V6C3N (space group R3) was studied in r²SCAN-L (remark: doubtful: it includes the strain energy of another functional's geometry), where its E<sub>form</sub> equals -0.7 eV/atom.
Within evGW@r²SCAN, Li<sub>9</sub>BiSb<sub>2</sub> (space group Immm) is found to have a calculated lowest direct bandgap of 1.407 eV.
Ta<sub>3</sub>CoNi<sub>2</sub>Si<sub>3</sub> (space group P3m1) was studied in LAK (remark: doubtful: it includes the strain energy of another functional's geometry), where its E<sub>form</sub> equals -0.1 eV/atom.
Zr3Ga3Al2 (space group Pmmm) was studied in PBEsol, where its atomic volume equals 18 Å^3/atom.
Within v2-sregTM, V<sub>2</sub>IrRh (space group Cmmm) is found to have an electronic density of states near the Fermi level (within about 0.2 eV) of 0.609 states/eV per atom.
silicon monotelluride (SiTe) (space group Cmc2<sub>1</sub>) (+0.75% uniaxial strain along [001]) was studied in r²SCAN+rVV10, where its conduction-band effective mass equals 0.23 m0.
PdNiSn<sub>2</sub> (space group P4mm) was studied in revTPSS (remark: doubtful: it includes the strain energy of another functional's geometry), where its E<sub>form</sub> equals -0.3 eV/atom.
LuIrSi<sub>3</sub> (space group I4mm) was studied in LDA, where its calculated band-gap energy equals 0.0 eV.
Within RPA@r²SCAN, AlW<sub>3</sub> (space group Immm) is found to have an E<sub>form</sub> of 0.1 eV/atom.
PdRu6Sn4 (space group P3m1) (at 6 GPa) was studied in AM05+SOC, where its electronic density of states near the Fermi level (within about 0.4 eV) equals 0.966 states/eV per atom and its largest on-site spin moment equals 0.017 Bohr magnetons.
Within PBEsol, Mg<sub>2</sub>In<sub>3</sub> (space group R-3m) is found to have a bulk modulus of 45 GPa.
PbTaNO<sub>2</sub> (space group Imma) was studied in revM06, where its calculated lowest direct bandgap equals 3.559 eV.